Crystal	Space group	Case	Functional	DOS near EF (about ±0.4 eV) [states/eV per atom]
hexagonal CuIn5Ni6	P-6m2	Zn-on-In substitution (Zn_In) (site 2 of 4), 1 in 15	r2SCAN meta-GGA	0.537